DFT results

negative-ion formation pathway Pd(OH) + e⁻ → OH⁻ + Pd in the gas phase by ωB97M-V//ωB97X-D3(BJ) (remark: not checked against measurements) → thermochemical threshold energy at 0 K 0.47 eV
monoclinic HfO2, (H_i–F_i) defect complex, total spin moment of 0 μB in the 0 charge state and 1 μB in the -1 charge state by DD-r2SCAN (remark: one charge is never the lowest (negative U); the host also self-traps holes; such values missed their lab check) → vertical emission energy if radiative (hole capture at charge -1) 5.02 eV
loss of one Br atom from adsorbed AlHBr2 to the surface, forming AlHBr* and Br*, on Al-terminated Al3Ti(110) by rev-vdW-DF2 (remark: this method puts whole depositions too far uphill) → reaction energy (each species adsorbed separately) 0.29 eV
Ni(CH2CHCH2)(CH2CHCH) on Ni/Si-terminated NiSi(111) by rev-vdW-DF2 → net Bader charge on the adsorbate -1.80 e, work function change on adsorption (one adsorbate per 1.16 nm²) -0.85 eV, highest harmonic wavenumber of the adsorbate 3125 cm-1
amorphous SiO2 surface with an OH density of 4.1 nm⁻², reaction O-H* + MoCl5 → O-MoCl4* + HCl at a full inhibitor layer of trimethoxy(propyl)silane (bound by Si(nPr)(OMe)3 + H* → SiC5H13O2* + CH4O; 2.8 per nm²), 10 Pa gas pressure, 1.45 nm² cell by transition-state theory on rev-vdW-DF2//r2SCAN+rVV10 (remark: not checked against measurements; a higher saddle may lie on the way; one patch of a glass that a learned potential made; the slab has a lower form; with estimated vibrations) → log10 of the net rate per site in s⁻¹, ignoring competing reactions (250 °C) -26.8, log10 of the net rate per site in s⁻¹, ignoring competing reactions (400 °C) -20.9, log10 of the net rate per site in s⁻¹, ignoring competing reactions (550 °C) -17.2
Al3 Sc1 [#221], point defect Al_i, lowest-energy non-dumbbell interstitial found, in an open site by RPBE + dilute-defect thermodynamics with r2SCAN vibrations (remark: not checked against measurements) → log10 of the equilibrium concentration per lattice site at 400 °C (stoichiometric crystal) -17.9, log10 of the equilibrium concentration per lattice site at 400 °C (0.2 at.% excess Al) -16.0, log10 of the equilibrium concentration per lattice site at 400 °C (0.2 at.% excess Sc) -19.8
(2×2)-O_hcp/Ru(0001) at θ_O = 0.25, C atom (bonded to 3 H and N; 1.9 Å above the adsorbate-free surface's top heavy atom; one of 7 alike) of intact adsorbed Sn(NMe2)4, surface coverage 0.99 nm⁻² by PBEsol ΔSCF on r2SCAN+rVV10 geometries (remark: its lab check passed, but had no case like this; at best metastable, as a reacted form is lower; a bond of the surface opens) → core-level C 1s binding energy (from the Fermi level, calibrated to one measured line) 284.42 eV
In1 Sb1 [#216], under uniaxial tension along [100], all other stress components relaxed by r2SCAN meta-GGA → transverse strain (perpendicular to the load and to [010], at 15% tensile strain) -4.1 %, transverse strain (perpendicular to the load and to [010], at 17.5% tensile strain) -4.6 %, transverse strain (perpendicular to the load and to [010], at 20% tensile strain) -5.1 %, transverse strain (perpendicular to the load and to [010], at 22.5% tensile strain) -5.5 %, transverse strain (perpendicular to the load and to [010], at 25% tensile strain) -6.2 %, transverse strain (perpendicular to the load and to [010], at 27.5% tensile strain) -6.8 %
aqueous cleavage of the Si-Si bond of Si(SiH3)(NH2)(OH)-SiH3 (a cluster model of silicon with nitrogen) by OH⁻, 3 additional explicit H₂O, etchant at 1 mol L⁻¹, associative reaction path by DLPNO-CCSD(T)/CBS//B3LYP-D4 plus ωB97M-V/SMD solvation (remark: this method missed its lab check; the change with temperature is unreliable) → log10 of the Eyring rate per bond in s⁻¹ (80 °C, 1 mol/L of etchant) 4.5
gas-phase reaction Ta(NtBu)(NEtMe)3 + NH3 → Ta(NtBu)(NH2)(NEtMe)2 + HNEtMe by transition-state theory on r2SCAN-D4//PBE0-D3(BJ) (remark: not checked against measurements; the barrier from the reactants' complex may be much higher) → log10 of the rate per molecule in s⁻¹ under 100 Pa of the co-reactant (200 °C) -1.1, log10 of the rate per molecule in s⁻¹ under 100 Pa of the co-reactant (300 °C) -0.6, log10 of the rate per molecule in s⁻¹ under 100 Pa of the co-reactant (400 °C) -0.3
a-Ga2O3, O atom (neighbours Ga at 1.87 Å (which has 4 O), Ga at 1.88 Å (5 O), Ga at 1.89 Å (4 O); 2.4 Å from the defect) at an O vacancy (charge 0; the missing O was bonded to 4 Ga; nearest metals Ga at 1.5 Å, Ga at 1.8 Å, Ga at 2.3 Å, Ga at 2.3 Å and Ga at 3.4 Å), 1 eV broadening, energies calibrated against the measured ZnO peak by LAK with a full core hole on r2SCAN geometries (remark: such values missed their lab check; a learned potential made the glass) → onset of the O K-edge absorption (where the cross-section reaches 0.25 Mb) 532.95 eV, centroid of the O K-edge absorption (over 528 to 548 eV) 539.01 eV, peak energy of the O K-edge absorption (1st of 3 peaks) 534.4 eV, peak energy of the O K-edge absorption (2nd of 3 peaks) 536.5 eV, peak energy of the O K-edge absorption (3rd of 3 peaks) 544.4 eV
Al1 Ni1 [#221], B interstitial migration by PBEsol + harmonic transition-state theory on rescaled r2SCAN geometries and vibrations (remark: not checked against measurements; one hop wasn't confirmed by a DFT saddle, so a barrier may be higher; a lower path may have been missed; most of the impurity would be trapped at vacancies, so a measured diffusivity would be lower) → log10 of the diffusivity in m²/s (100 °C) -9.2, log10 of the diffusivity in m²/s (400 °C) -8.3, log10 of the diffusivity in m²/s (800 °C) -7.9, activation energy of diffusion (Arrhenius slope at 400 °C) 0.14 eV, log10 of the diffusion prefactor D0 in m²/s (400 °C) -7.3
low-density amorphous structure of InGaZnO4 at 5.53 grams per cubic centimetre, Ga atom (bonded to 4 O; 3.37 Å from the defect) at an O vacancy holding two H (charge +2; as one H on metal and a hydroxyl; the missing O was bonded to 4 In; nearest metals In at 2.3 Å, In at 2.3 Å, In at 2.3 Å, In at 2.6 Å and Ga at 3.6 Å) by LAK on r2SCAN geometries (remark: such values missed their lab check; a learned potential made the glass) → quadrupole coupling C_Q of ⁷¹Ga 19.5 MHz
pseudomorphic Rh on bare cubic TaN(100) by DFT (PBEsol) (remark: the same calculation in r2SCAN+rVV10 missed its lab check on wetting; a layer relaxed to another structure in this method; includes a change of the substrate itself; a form with a torn or sheared substrate is lower; a soft, vacancy-free slab, unlike the real crystal; the slab's layers can slide, which moves energies by 0.2 eV) → energy per atom to add monolayer 3 from the unstrained bulk metal -0.10 eV
3-layer stack of GaS in AbbA BaaB AbbA stacking, stacking listed bottom to top, anions in uppercase by rev-vdW-DF2 (remark: not checked against measurements) → lattice constant (fixed at the lone layer's) 3.600 Å, interlayer binding energy (per interface) 15.75 meV/Å², electrostatic potential step (vacuum above minus below) 0.0 mV, out-of-plane 2D polarization (positive upward) 0.000 pC/m
MoO(HCl)NCl2 on β-Mo2N(001) with both Mo and N atoms in the terminating layer by rev-vdW-DF2 (remark: this method missed its lab check; some starts fell apart, so it may be short-lived) → formation energy (against Mo(s), HCl(g), NH3(g), H2O(g) and H2(g)) -4.78 eV